First-principles data

## Mg2SnGeO6 (space group R3), -1.6% uniaxial strain along [1-100]
vdW-DF-C09 results
effective mass of electrons: 0.31 mₑ

## Si3Ge2Sn (space group P3m1), under biaxial strain of +3.6% in the (0001) plane
PBEsol0 results
calculated Eg^dir: 0.819 eV